First-principles data

A neutral Ti vacancy defect (site 2 of 2) in VTi3C3 [Cmcm] (28 atoms per supercell) was studied in optB88-vdW (remark: doubtful: the average over energy may be far from the value at the Fermi level itself, and can even change the other way), where its DOS near EF (about ±0.4 eV) equals 0.549 states/eV per atom. Within DFT (PBEsol), Ti on the Y site in Zn2Ni4Y2La [C2/m] (1 of 8 replaced) is found to have a DOS near EF (about ±0.4 eV) of 0.731 states/eV per atom. Within OFR2, Pd5Se8 [I-4m2] is found to have a DOS near EF (about ±0.4 eV) of 0.443 states/eV per atom. A neutral O vacancy defect (6-fold site) in orthorhombic CoLa2O4 [Cmce] (28 atoms per supercell) was studied in DFT (r2SCAN), where its DOS near EF (about ±0.4 eV) equals 0.141 states/eV per atom, its degree of spin polarisation around EF equals -73.53 %, its M_tot per cell equals 9.937 Bohr magnetons and its maximum local spin moment equals 2.519 Bohr magnetons. Within r2SCAN+rVV10, Pd on the Ni site in Al6Ni2Co3Rh [Fmmm] (1 of 4 replaced) (remark: doubtful) is found to have a DOS near EF (about ±0.4 eV) of 0.272 states/eV per atom, a degree of spin polarisation around EF of 24.54 %, a M_tot per cell of 5.042 Bohr magnetons and a maximum local spin moment of 1.174 Bohr magnetons. Ni on the Zn site (next to 4 Ag and 8 Zn) in Zn5Ag4 [I4/mmm] (1 of 15 replaced) was studied in r2SCAN+rVV10, where its DOS near EF (about ±0.4 eV) equals 0.274 states/eV per atom. Within DFT-LDA, α-Ta2C [P-3m1] is found to have a DOS near EF (about ±0.4 eV) of 0.309 states/eV per atom. Within hybrid DFT (HSE06), HfZrCN [P3m1] is found to have a DOS near EF (about ±0.4 eV) of 0.203 states/eV per atom.